Computed values

Task: estimate the r2SCAN+rVV10 result for Cs2KAu3Bi2 (R-3m, #166).
Answer: volume per atom 34.5 Å3/atom

Q: What does r2SCAN+U give for Fe2TeO6 (P42/mnm, #136)?
A: The formation energy per atom is -1.51 eV atom⁻¹.

Task: estimate the r2SCAN result for BaFe4S7 (Cm, #8).
Answer: formation energy per atom -0.84 eV atom⁻¹

Q: What does r2SCAN+rVV10 give for Tl2PbSnSe4 (C2)?
A: The crystallographic density D_x is 7.47 g cm⁻³, the signed distance to the hull of all other phases (positive above) is 24 meV atom⁻¹ and the atomisation energy per atom is 3.27 eV atom⁻¹.